Calculated properties

Pt4Al3Ge in Pm by r2SCAN meta-GGA (remark: doubtful: the cell and its end members may not have kept one structure) => ΔE_mix vs. Pnma PtGe and Pnma PtAl -11.68 meV per atom